At the r²SCAN+U level, Pb4Mn3AlO16B4 (space group No. 2) shows a density ρ of 6.34 g cm⁻³ and an energy above the convex hull of competing phases of -1 meV per atom.
According to r²SCAN+U, SrMnF5 (space group C2/c) has a density ρ of 3.50 g cm⁻³ and an energy above the convex hull of competing phases of -14 meV per atom.
According to r²SCAN+U, Mo3Mn3O8 (space group No. 12) has a density ρ of 5.65 g cm⁻³.
At the DFT (r2SCAN) level, Mo4Na3O13 (space group No. 42) shows a density ρ of 4.51 g cm⁻³, an energy above the convex hull of competing phases of 60 meV per atom, a cohesion energy of 5.26 eV atom⁻¹ and an electronic density of states at the Fermi level N(EF) of 0.06 per eV per atom.
At the r²SCAN+rVV10 level, SnSr2Cl6 (space group No. 71) shows a density ρ of 3.39 g cm⁻³, an energy above the convex hull of competing phases of 28 meV per atom and a cohesion energy of 4.02 eV atom⁻¹.
At the DFT (r2SCAN) level, Mg3SiS4Br2 (space group P21) shows a density ρ of 2.97 g cm⁻³ and a cohesion energy of 3.85 eV atom⁻¹.
At the DFT (r2SCAN) level, KBi2FeO6 (space group R3) shows a density ρ of 7.46 g cm⁻³, an energy above the convex hull of competing phases of 71 meV per atom and a cohesion energy of 4.05 eV atom⁻¹.
According to DFT (r2SCAN), PtCa2Li (space group No. 225) has a density ρ of 5.12 g cm⁻³, an energy above the convex hull of competing phases of 83 meV per atom, a cohesion energy of 3.40 eV atom⁻¹ and an electronic density of states at the Fermi level N(EF) of 0.66 per eV per atom.